First-principles data

| Crystal | System | Functional | Remark | O 1s XPS binding energy shift (initial-state approximation) referenced to the mean of all O sites in the defect-free film [eV] | Initial-state O 1s core-level binding energy shift relative to the same atom in the defect-free structure [eV] |
|---|---|---|---|---|---|
| amorphous In-Ga-Zn oxide (In:Ga:Zn = 1:4:1) | O atom (bonded to 1 In and 3 Ga; 3.32 Å from the defect) at interstitial H (charge +1; as a hydroxyl; nearest metals Zn at 2.5 Å, Ga at 2.5 Å, Ga at 2.6 Å, Zn at 2.6 Å and Ga at 2.7 Å) | r2SCAN meta-GGA | not checked against measurements; a learned potential made the glass; without the cell's charged background, about 0.2 eV higher per unit of positive charge; with the core hole its sign may differ | -0.21 | -0.10 |
| amorphous In-Ga-O with In:Ga = 2:1 | O atom (bonded to 3 In and 1 Ga; 3.24 Å from the defect) at an O vacancy holding one H (charge -1; as H on metal; the missing O was bonded to 2 In and 1 Ga; nearest metals Ga at 1.8 Å, In at 2.0 Å, In at 2.4 Å, In at 3.4 Å and In at 3.5 Å) | r2SCAN meta-GGA | not checked against measurements; a learned potential made the glass; it may ionize in a larger cell; metals trap two of the electrons, and in HSE06 such forms are almost never as stable as charge +1; includes a lasting rearrangement of the glass; without the cell's charged background, about 0.2 eV higher per unit of positive charge; with the core hole its sign may differ | 0.27 | 0.13 |